ωB97M-V/C-PCM//B3LYP-D4 predicts that aqueous Si–N hydrolysis of the Si(NHSiH3)(NH2)2-NH2 cluster model of SiN_x with water as the attacking species (+3 explicit H2O, pure H2O, associative) (remark: this method missed its lab check) has a Gibbs energy of the second intermediate relative to the separated reactants (adduct, 25 °C) of 5.1 kJ/mol and a Gibbs energy of the second transition state relative to the separated reactants (Si-N breaks, 25 °C) of 5.9 kJ/mol.